Computed values

* cubic CaF<sub>2</sub>, P interstitial defect (P<sub>i</sub>): r2SCAN (remark: this charge state isn't settled) r<sub>min</sub>(P–Ca), charge state q = -3 2.49 Å